Calculations on Li2SrSiSe4 [I-42m] with r²SCAN yield a r²SCAN energy gap without spin-orbit interaction of 2.38 eV.
Calculations on CuPO4 [I-4] with r²SCAN yield a r²SCAN energy gap without spin-orbit interaction of 0.51 eV.
Calculations on O6Sn2Ti [P4_2/mnm] with r²SCAN yield a r²SCAN energy gap without spin-orbit interaction of 2.23 eV.
Calculations on PtSb2Sr3 [Pnma] with r²SCAN yield a r²SCAN energy gap without spin-orbit interaction of 0.12 eV.
With r²SCAN, we obtain for AuLiO6Sr3 [R-3c] a r²SCAN energy gap without spin-orbit interaction of 2.53 eV.
With r²SCAN, we obtain for PaPbRbS4 [Imma] a r²SCAN energy gap without spin-orbit interaction of 1.44 eV.
Calculations on As2CdK2Rb2 [R-3m] with r²SCAN yield a r²SCAN energy gap without spin-orbit interaction of 0.93 eV.
Calculations on LiLaS2 [P21/c] with r²SCAN yield a r²SCAN energy gap without spin-orbit interaction of 2.33 eV.
Calculations on Li5N4Np [Immm] with r²SCAN yield a r²SCAN energy gap without spin-orbit interaction of 0.69 eV.
Calculations on Bi2O6Se [Ccce] with r²SCAN yield a r²SCAN energy gap without spin-orbit interaction of 2.74 eV.
Calculations on Br9Cd2MgRb3 [P-3m1] with r²SCAN yield a r²SCAN energy gap without spin-orbit interaction of 2.06 eV.
Calculations on Se4SnTl4 [P2_1/c] with r²SCAN yield a r²SCAN energy gap without spin-orbit interaction of 1.38 eV. Measurements on it find a band gap of 1.5 eV.